Computed values

transition-state theory on r²SCAN+rVV10 predicts that a single Au adatom at a close-packed step of Al(100) (remark: this method missed its lab check on barriers) has a k_edge per path for hopping along the step foot (T = 25 °C) of 610 s⁻¹, a k_edge per path for hopping along the step foot (T = 100 °C) of 53000 s⁻¹, a k_edge per path for hopping along the step foot (T = 250 °C) of 8.6e+06 s⁻¹ and a k_edge per path for hopping along the step foot (T = 400 °C) of 1.4e+08 s⁻¹. r²SCAN + T-matrix and Boltzmann transport gives an arsenic interstitial (As_i) in 4H-carborundum (neutral defect in 4H, 1 unpaired electron, isotropic average) (remark: this method missed its lab check; leaves out scattering by the defect's spin or reorientation) a defect concentration at which κ_latt(300 K) is 10% below its defect-free value of 1.5e+18 cm^-3 and a defect concentration at which κ_latt(300 K) is 50% below its defect-free value of 3.1e+19 cm^-3. LC-ωPBE-D3(BJ)/SMD//B3LYP-D4 predicts that the oxidation of the Ge–Sn bond in the GeSn cluster model GeH2(OH)-SnH3 by H2O2 in aqueous solution (3 extra explicit H2O, [etchant] = 1 M, multistep oxidation pathway) (remark: this method missed its lab check; the change with temperature is unreliable) has a log10 of the Eyring rate constant per bond (s⁻¹) at 80 °C and 1 M etchant of -10.0. r²SCAN+rVV10 predicts that a slab model of the antipolar orthorhombic Pbca Hf0.5Zr0.5O2 (211) surface (free-standing, 5 cation layers) (Miller indices referred to a 10.0 × 5.2 × 5.1 Å cell, alternating Hf and Zr planes, 4 O replaced by NH per 90 Å² cell on each surface) (remark: not checked against measurements; sensitive to the arrangement of H) has a size of the vacuum-level shift from one face to the other of 0.04 eV and an ionisation energy minus that of the adsorbate-free film (taken from the bulk valence band edge, mean of both sides) of -0.92 eV. r²SCAN+rVV10//rev-vdW-DF2 gives IrF6 adsorbed on Si-terminated IrSi(011) (axes b < a < c) precovered with 10.2 H per nm² (1.57 nm² cell) (remark: the same calculation in rev-vdW-DF2 missed its lab check on clean surfaces) a ΔE_ads (negative for stable adsorption) of -4.57 eV. LAK on r²SCAN geometries gives a Ga atom (neighbours O at 1.87, 1.88 and 1.93 Å; nearest metal Zn at 2.83 Å; 1.86 Å from the defect) with the most spin in its sphere at an O vacancy (charge +1; the missing O was bonded to 2 Ga and 1 Zn; nearest metals Ga at 1.9 Å, Zn at 2.2 Å, Ga at 2.7 Å, Ga at 3.1 Å and Ga at 3.3 Å) in amorphous Ga-Zn-O with Ga:Zn = 2:1 (remark: a learned potential made the glass; this form is never the stable one in HSE06) a s-like net spin within the atom's PAW radius of 0.150 electrons, a p component of the local spin magnetization in the PAW sphere of 0.106 electrons and an atomic d spin population ρd within the PAW radius of 0.001 electrons. r²SCAN+rVV10 predicts that the band of the Hf-Cl stretch of Cl bonded to Hf (one mode per cell) at the reacting site after the step HfCl4 → HfCl3* + Cl* on adsorbate-free rutile SnO2(110) (lateral cell size 1.3 nm²) (remark: not checked against measurements; the product may have lower forms) has an IR intensity per cell with the field normal to the surface of 33 km/mol. hybrid DFT (HSE06) predicts that nitrogen on the oxygen site with added hydrogen near the interface of a-HfO2 on a-InGa3Zn2O8 (depth in a-InGa3Zn2O8 = 0.6 Å, relative to interface 1) (remark: one site in one model; the passivant doesn't stay bonded at the defect) has a spin-only total magnetic moment of the supercell, charge state +1 of 1 Bohr magnetons and a highest Hirshfeld atomic spin density, on N, q = +1 of 0.80 Bohr magnetons. HISS gives a nitrogen–oxygen defect pair (N_Ge–O_i) in α-germanium (overall spin moment 1 μB when the defect charge is 0, 0 μB when it is -1) (remark: such values missed their lab check) a photon energy of vertical emission on electron capture at charge 0, if radiative of 0.13 eV, a vertical absorption energy for exciting an electron from the defect at charge -1 to the conduction band of 0.88 eV, a vertical PL energy, valence band hole captured by the defect at q = -1 of 0.18 eV and a vertical excitation energy from the VBM to the defect level, initial charge state 0 of 0.93 eV. DFT (r2SCAN) gives chlorine-doped c-ZnS (F-43m) (Cl on 6.25% of S sites, 1.6×10²¹ Cl atoms per cm³) (periodic dopants in the neutral charge state, lattice vectors of the r2SCAN-relaxed undoped host, spin-orbit effects omitted) (remark: the same calculation in HSE06 missed its lab check) a BM shift (undoped host, RBA, same electron density n) of 1.323 eV, an electron effective mass from the plasma frequency (undoped host, rigid bands, same n) of 0.505 m_0 and an unscreened intraband plasma energy ħω_p of the dopant-free host with the Fermi level rigidly shifted to the same electron density of 2.09 eV. LAK ΔSCF on r²SCAN geometries predicts that an In atom (neighbours O at 2.13, 2.13, 2.16, 2.19, 2.23 and 2.24 Å; nearest metal Zn at 2.95 Å) in amorphous In-Ga-Zn oxide (In:Ga:Zn = 5:1:6) (defect-free, quenched sample 6) (remark: not checked against measurements; a learned potential made the glass) has a ΔEB(In 3d) with respect to the pristine-film In average of -0.34 eV. r²SCAN ΔSCF on HSE06 geometries gives a Ga atom (bonded to 3 N at 1.87 to 2.10 Å and 1 Si at 2.47 Å; 1.8 Å from the defect's centre; 1.1 Å into the Al0.25Ga0.75N from the interface at the N face (000-1) of Al0.25Ga0.75N) at an N vacancy (charge -1; 0.8 Å into the Al0.25Ga0.75N from the interface at the N face (000-1) of Al0.25Ga0.75N) in a stack of Si3N4/Al0.25Ga0.75N stack with interfaces on the polar Al0.25Ga0.75N faces (remark: atoms' shifts narrowly missed their lab check; one small model of the interface) a Ga 2p BE shift vs. the same atom without the defect of -0.86 eV. RPBE predicts that tantalum trialuminide (space group I4/mmm) (D0₂₂, ideal tension in [111], relaxed transverse and shear stresses) (remark: not checked against measurements; in r2SCAN an instability sets in before the peak) has an engineering tensile strain at peak stress of 25 %. PBEsol at r²SCAN's lattice gives Zr on In's site next to interstitial O in bixbyite In2O3 (space group Ia-3) (charge -1, C1 symmetry, local vibrational mode: the 2nd highest of 5) (remark: its lab check passed, but had no case like this) a harmonic mode frequency ω (80-site supercell, Brillouin zone sampled at one point) of 685 cm⁻¹. DFT (r2SCAN) predicts that vanadium interstitial migration in monoclinic zirconium(IV) oxide (path: the lowest for long-range travel along one line, charge +2) (remark: a rival form or path lies close; the supercell may bias an open shell's anisotropy; a doubtful electronic state; not checked against measurements) has a diffusion barrier at -1.5% volume change under isotropic (hydrostatic) strain of 2.502 eV, a diffusion barrier at +1.5% volume change under isotropic (hydrostatic) strain of 2.176 eV, a hopping barrier at ε = -1% under uniaxial stress σ ∥ [100] of 2.434 eV and a hopping barrier at ε = +1% under uniaxial stress σ ∥ [100] of 2.237 eV. r²SCAN+rVV10 gives a C atom (in C11H19O2; bonded to H and 2 C) of reacted 2,2,6,6-tetramethyl-3,5-heptanedione (enol) (split into C11H19O2 (on Mo) and H (on O)) on Mo(110) surface with a 1/2 ML (2×1) oxygen overlayer in threefold sites (surface concentration Γ = 0.55 nm⁻²) (remark: other products may be lower) a bonded C–H distance of 1.08 Å, a C-C bond distance of 1.39 Å and a height along the surface normal, measured from the adsorbate-free slab's topmost heavy atom of 2.5 Å. DD-PBE0 on HSE06 geometries predicts that a magnesium–fluorine defect pair (Mg_Ga–F_i) in hexagonal gallium mononitride (charge -1, spin 1/2, about Cs symmetry, nucleus: N with 4 Ga at 1.94 to 1.96 Å, 2.77 Å from the atom with the most spin) has a ¹⁴N isotropic hyperfine coupling constant of 13.0 MHz, a dipolar hyperfine coupling T of ¹⁴N (A∥ = A_iso + 2T) of 4.18 MHz, an e²Qq/h (¹⁴N) of 0.20 MHz and a Voronoi atomic spin population ρ of 0.076 electrons. DFT-PBEsol gives Ca-doped polar orthorhombic Hf0.5Zr0.5O2 (Pca2₁) with Ca on 6.25% of cation sites and charge-compensating vacancies on 3.12% of O sites (biaxially strained (0%) (111) film, single Hf15Zr15Ca2O62 SQS, coherent polarization reversal through the tetragonal structure) (remark: not checked against measurements; the tetragonal structure is distorted) a ferroelectric switching barrier of 44.5 meV per formula unit, an E_reversed − E_initial (dopants fixed in place) of 36.8 meV per formula unit and a ferroelectric polarization Ps along c, half of the total reversal 2P_s of 44.6 μC/cm2. DFT (r2SCAN) gives an O atom (bonded to 2 Ga and 1 Zn; 3.28 Å from the defect) (the lower in coupling of 2 such) at an O vacancy (charge +2; the missing O was bonded to 2 Ga and 1 Zn; nearest metals Ga at 2.0 Å, Ga at 2.4 Å, Zn at 2.7 Å, Ga at 3.5 Å and Ga at 3.7 Å) in amorphous Ga-Zn-O with Ga:Zn = 1:1 (remark: such values missed their lab check; a learned potential made the glass) an electric quadrupole coupling constant C_Q of the O-17 nucleus of 4.44 MHz and an asymmetry parameter of the nuclear quadrupole interaction of 0.61. DFT (r2SCAN) gives an O atom (bonded to 4 Zn; 3.72 Å from the defect) at interstitial H (charge -1; as a hydroxyl; nearest metals Zn at 2.4 Å, Zn at 2.4 Å, Ga at 2.5 Å, Zn at 2.9 Å and Zn at 3.1 Å) in amorphous Ga-Zn-O with Ga:Zn = 1:2 (remark: not checked against measurements; a learned potential made the glass; metals trap two of the electrons, and in HSE06 such forms are almost never as stable as charge +1; includes a lasting rearrangement of the glass; without the cell's charged background, about 0.2 eV higher per unit of positive charge; with the core hole its sign may differ) a ΔEB(O 1s, initial state) with respect to the pristine-film O average of -0.45 eV and an initial-state contribution to the O 1s binding energy shift, referenced to the same atom with no defect present of -0.02 eV. DD-RSH-CAM predicts that substitutional potassium on the boron site (KB) in zinc-blende boron monophosphide has a highest stable charge state of 1 e and a lowest stable defect charge state of -2 e. harmonic transition-state theory on rev-vdW-DF2 gives the reaction IrCp(CO)2* → Ir(cyclo[CCHCHCHCH])(CO)2* + H* on Ir(111) precovered with 1.2 (Cp) per nm² (simulation cell of 1.61 nm² in the surface plane) (remark: this method missed its lab check on clean surfaces' barriers; may be too fast, as any rise to the separated fragments isn't counted) a log10(reaction probability per collision from the gas) at 300 °C, site blocking by the layer ignored of 0.0. HSE06 ΔSCF predicts that an In atom (bonded to 4 O at 2.11 to 2.21 Å; 2.6 Å from the defect's centre; 0.4 Å into the amorphous Al2O3 from the interface) at an O vacancy with added 2 F (charge 0; 2.3 Å into the amorphous Al2O3 from the interface) in a stack of Al2O3 on InGaZnO4 (both amorphous) (remark: atoms' shifts narrowly missed their lab check; one small model of the interface) has an In 3d BE shift vs. the same atom without the defect of 0.55 eV. HSE06 on r²SCAN geometries predicts that an O atom (bonded to 1 In, 1 Ga and 1 Zn at 1.83 to 2.15 Å) in amorphous InGaZnO_x (In/Ga/Zn molar ratio 1/4/1) (melt-quench model no. 8, without defects) (remark: such values missed their lab check; a learned potential made the glass) has an electric quadrupole coupling constant C_Q of the O-17 nucleus of 5.25 MHz.